HSE06 ΔSCF on r²SCAN+rVV10 geometries predicts that a surface O atom (bonded to Ga, Zn and In, and to Mg of the adsorbate; 1.7 Å below the adsorbate-free surface's top heavy atom) beside intact adsorbed MgCp2 on bare amorphous InGaZnO4 (coverage 0.86 per nm²) (remark: its lab check passed, but had no case like this; one small patch, and a learned potential made the glass; partly dissociated, with a bond stretched by over 18%; at best metastable, as a reacted form is lower) has an O 1s core-level binding energy (CLBE, from the surface's pre-adsorption vacuum level, aligned to one measured peak) of 536.16 eV and an O 1s chemical shift referenced to the substrate's own O 1s line of 0.11 eV. HSE06 ΔSCF on r²SCAN+rVV10 geometries predicts that an O atom (in C5H13O2Si; bonded to C and Si, and to Hf of the surface; one of 2 alike) of the adsorbed product of the step O-H* + Si(nPr)(OMe)3 → O-Si(nPr)(OMe)2* + MeOH on HfO2(-111) (monoclinic, hydroxylated, 2.3 terminal OH nm⁻² + 2.3 bridging OH nm⁻²) (surface coverage 0.76 nm⁻²) (remark: its lab check passed, but had no case like this; the product may have lower forms) has an O 1s core-level binding energy (CLBE, from the surface's pre-adsorption vacuum level, aligned to one measured peak) of 537.32 eV and an O 1s chemical shift referenced to the substrate's own O 1s line of 2.13 eV.